{"compound": "rubidium vanadium chloride RbVCl6", "space_group": "C2/m, No. 12", "method": "HSE06", "ΔH_f [eV atom⁻¹]": -1.3}
{"compound": "Au2ZnCl4", "space_group": "I-4", "method": "r²SCAN", "ΔH_f [eV atom⁻¹]": -0.5}
{"compound": "Fe3Pt3Sb2As", "space_group": "P-6, No. 174", "method": "PET-OMat-S (machine-learned potential)", "ΔH_f [eV atom⁻¹]": 0.1}
{"compound": "SnSiGe2", "space_group": "Pm", "method": "PET-OMAD-S (machine-learned potential)", "ΔH_f [eV atom⁻¹]": 0.1}